DFT results

1. H-terminated Si(100)-(2×1) (one H per dimer atom), band of the antisymmetric C-H stretch of CH2 bonded to C and N (one mode per cell) at the reacting site after the step Si-H* + Hf(NEtMe)4 → Si-Hf(NEtMe)3* + HNEtMe, cell area 1.2 nm²: rev-vdW-DF2 (remark: not checked against measurements; the product may have lower forms) per-cell infrared absorption intensity for light polarized normal to the surface 5.5 km/mol
2. hydroxylated (-111) surface of monoclinic HfO<sub>2</sub> with 2.3 terminal OH/nm² and 2.3 bridging OH/nm², band of the antisymmetric Mo-O stretch of O bonded to Hf and Mo (mixed with the bend of OH bonded to two Hf; 3 modes per cell) at the reacting site after the step O-H* + MoO2Cl2 → O-MoO2Cl* + HCl, cell area 1.3 nm²: rev-vdW-DF2 (remark: not checked against measurements; the product may have lower forms) per-cell infrared absorption intensity for light polarized normal to the surface 41 km/mol
3. AlN(0001), with three F for every four top Al atoms, band of the Al-F stretch of F bonded to Al (3 modes per cell), cell area 1.0 nm²: r2SCAN+rVV10 (remark: not checked against measurements; the slab has an unscreened polarization field) per-cell infrared absorption intensity for light polarized normal to the surface 150 km/mol
4. 4H-SiC(0001) slab with one OH adsorbed on every first-layer Si atom, band of the O-H stretch of hydrogen-bonded OH bonded to Si (3 modes per cell) at the reacting site before the step O-H* + SiMe3(NMe2) → O-SiMe3* + HNMe2, cell area 1.0 nm²: PBEsol (remark: not checked against measurements; an idealized termination; rough, from few k-points) IR intensity per cell summed over both in-plane directions 1400 km/mol
5. hydroxylated bixbyite-type Y<sub>2</sub>O<sub>3</sub>(111) (3.1 bridging OH nm⁻²), band of the bend of OH bonded to three Y (the higher in wavenumber of 2 such; 6 modes per cell), cell area 1.9 nm²: PBEsol (remark: not checked against measurements) per-cell infrared absorption intensity for light polarized normal to the surface 6.8 km/mol
6. clean AlAs(110), band of the As-H stretch of AsH bonded to three Al (one mode per cell) at the reacting site after the step AsH2C(CH3)3(g) → AsHC(CH3)3* + H* (at two bonded surface atoms (bare Al and bare As)), cell area 1.4 nm²: rev-vdW-DF2 (remark: not checked against measurements; the product may have lower forms) per-cell infrared absorption intensity for light polarized normal to the surface 3.7 km/mol
7. SiO<sub>2</sub> (amorphous, surface OH: 4.1 nm⁻²), band of the rock of CH3 bonded to C (mixed with the C-C stretch of CH3 bonded to C; rock of CH3 bonded to N; the lower in wavenumber of 2 such; 2 modes per cell) at the reacting site after the step O-H* + O-Hf(NEtMe)3* → (O)2Hf(NEtMe)2* + HNEtMe (earlier: Hf(NEtMe)4 binds at O-H and loses NEtMe as HNEtMe), cell area 1.5 nm²: PBEsol (remark: not checked against measurements; one small patch, and a learned potential made the glass; the product may have lower forms; rough, from few k-points) IR intensity per cell summed over both in-plane directions 64 km/mol
8. (0001)-oriented β-Si<sub>3</sub>N<sub>4</sub> with 6.0 NH<sub>2</sub> and 6.0 NH surface species per nm², band of the rock of NH2 bonded to Si (one mode per cell) at the reacting site after the step N-H* + SiMe3Cl → N-SiMe2Cl* + CH4, cell area 1.5 nm²: PBEsol (remark: not checked against measurements; the product may have lower forms; less sure, as it couples to atoms that were held; rough, from few k-points) IR intensity per cell summed over both in-plane directions 51 km/mol
9. clean Ge(001)-(2×1) surface, band of the Si-H stretch of SiH3 bonded to Si (the lower in wavenumber of 2 such; one mode per cell) at the reacting site after the step Si2H6(g) → Si2H5* + H* (at neighbouring atoms of two dimers in one row (bare Ge and bare Ge)), cell area 2.6 nm²: rev-vdW-DF2 (remark: not checked against measurements; the product may have lower forms) per-cell infrared absorption intensity for light polarized normal to the surface 12 km/mol
10. hydroxylated tetragonal SrTiO3(001), SrO-ended, with 3.3 OH that bridge two Sr and 3.3 lattice OH per nm², band of the O-H stretch of OH bonded to two Sr (4 modes per cell), cell area 1.2 nm²: r2SCAN+rVV10 (remark: not checked against measurements; the real surface's full reconstruction is left out) per-cell infrared absorption intensity for light polarized normal to the surface 21 km/mol
11. hydroxylated rutile SnO2(110), with 4.7 terminal OH and 4.7 bridging OH per nm², band of the bend of OH bonded to Sn (6 modes per cell), cell area 1.3 nm²: PBEsol (remark: not checked against measurements) per-cell infrared absorption intensity for light polarized normal to the surface 160 km/mol
12. bare Cu(111), band of the twist of CH2 bonded to C and S (mixed with the rock of CH3 bonded to C; the higher in wavenumber of 2 such; one mode per cell) at the reacting site after the step EtSH → SEt* + H* (EtSH dissociates at a bond to H), 0.9 nm² cell: rev-vdW-DF2 (remark: not checked against measurements; the product may have lower forms) per-cell infrared absorption intensity for light polarized normal to the surface 0.0 km/mol